With OFR2, we obtain for Pt2Mo-type Ni2Mo (Immm) a formation enthalpy of -0.09 eV atom⁻¹.
Calculations on monoclinic NiNb2Te6 (C2/m) with r2SCAN+rVV10 yield a formation enthalpy of -0.42 eV atom⁻¹.
Calculations on Sr2Mg(BO3)2 (R-3m) with r2SCAN+rVV10 yield a formation enthalpy of -3.10 eV atom⁻¹.
With r2SCAN, we obtain for ScPtCd (Cmcm) a formation enthalpy of -0.88 eV atom⁻¹.
With r2SCAN, we obtain for cubic MoYBaKO6 (F-43m) a formation enthalpy of -2.87 eV atom⁻¹.
Calculations on CuAu-ordered GaAlAs2 (P-4m2) with r2SCAN yield a formation enthalpy of -0.54 eV atom⁻¹.
Calculations on triclinic Ti2HgO5 (P-1) with r2SCANh yield a formation enthalpy of -2.57 eV atom⁻¹.
Calculations on cubic Cd3Sr3Sb4 (I-43d) with r2SCANh yield a formation enthalpy of -0.74 eV atom⁻¹.
Calculations on orthorhombic InTlCs2As2 (Ibam) with r2SCAN+rVV10 yield a formation enthalpy of -0.49 eV atom⁻¹.
With HSE06, we obtain for tetragonal ZnAl2Te4 (zinc aluminum telluride) (I-42m) a formation enthalpy of -0.60 eV atom⁻¹.
With r2SCAN, we obtain for triclinic Ga2Si2O7 (P-1) a formation enthalpy of -2.56 eV atom⁻¹.
With r2SCAN, we obtain for LuScSb2 (R-3m) a formation enthalpy of -1.16 eV atom⁻¹.
With r2SCAN, we obtain for trigonal CrAg2F6 (P321) a formation enthalpy of -2.11 eV atom⁻¹.
Calculations on monoclinic PbPt2Ba2Ge (P2_1) with r2SCAN yield a formation enthalpy of -0.90 eV atom⁻¹.
Calculations on cubic AuKGe (P2_13) with r2SCAN yield a formation enthalpy of -0.29 eV atom⁻¹.
With r2SCAN, we obtain for monoclinic ReYCs2N4 (P2_1/m) a formation enthalpy of -0.89 eV atom⁻¹.
With HSE06, we obtain for orthorhombic InSCl (Pbca) a formation enthalpy of -0.90 eV atom⁻¹.
With HSE06+D3, we obtain for wurtzite beryllium telluride (P6_3mc) a formation enthalpy of -0.44 eV atom⁻¹.
With r2SCAN, we obtain for cubic PbBa2 (Fm-3m) a formation enthalpy of -0.69 eV atom⁻¹. Measurements on PbBa2 (Pnma) find a formation enthalpy of -201 kJ/mol.
Calculations on monoclinic Ta2Ti4O13 (C2/c) with r2SCANh yield a formation enthalpy of -3.25 eV atom⁻¹.
Calculations on rhombohedral AlBe3RuB (R3m) with r2SCAN+rVV10 yield a formation enthalpy of -0.42 eV atom⁻¹.
Calculations on triclinic Mo3LaO6 (P-1) with HSE06 yield a formation enthalpy of -2.24 eV atom⁻¹.
Calculations on Nb2ON2F (I4/mmm) with r2SCAN yield a formation enthalpy of -2.02 eV atom⁻¹.
Calculations on tetragonal Al7Hf3Si2 (I-4m2) with r2SCAN yield a formation enthalpy of -0.41 eV atom⁻¹.
Calculations on orthorhombic NdB3O6 (neodymium metaborate) (Pbcn) with r2SCAN yield a formation enthalpy of -2.90 eV atom⁻¹.
Calculations on monoclinic SnGaZnAs3 (P2_1) with r2SCAN+rVV10 yield a formation enthalpy of -0.29 eV atom⁻¹.
Calculations on AgP2 (P21/c) with r2SCAN yield a formation enthalpy of -0.05 eV atom⁻¹. In experiments on it, the formation enthalpy is -11 kcal/mol (298 K).
With r2SCAN, we obtain for monoclinic PdKCsC2 (C2/m) a formation enthalpy of -0.05 eV atom⁻¹.
With r2SCANh, we obtain for rhombohedral ThSrN2 (R-3m) a formation enthalpy of -1.54 eV atom⁻¹.
Calculations on tetragonal Zn3Cu2Li19Si8 (P-4) with PBEsol yield a formation enthalpy of -0.28 eV atom⁻¹.
With r2SCAN, we obtain for hexagonal ordered Ta0.75Nb0.25N (P-6m2) a formation enthalpy of -1.34 eV atom⁻¹.
With r2SCAN, we obtain for ScGeSi (Cmcm) a formation enthalpy of -0.52 eV atom⁻¹.